Calculated properties

[r2SCAN+U+rVV10] Cs1 Fe2 I8 Na1 [P-3]: gap slope with pressure = -78.0 meV/GPa, calculated gap slope with log volume = 0.95 eV, calculated least direct gap slope with log volume = 0.92 eV, log moment slope with log volume = 0.08, hydrostatic bulk modulus = 12.2 GPa
[r2SCAN] Au2 Ga2 La1 [I4/mmm]: wavelength (dip in reflectance) = 410 nm, reflectance (dip in reflectance) = 33 %
[r2SCAN] Ir1 Mg2 Pt1 [Fm-3m]: states at Fermi level with spin-orbit coupling = 0.30 per eV per atom, cohesive energy with spin-orbit coupling = 4.33 eV/atom
[r2SCAN+U] Mo1 O2 Te1 [P-1]: bulk modulus = 121 GPa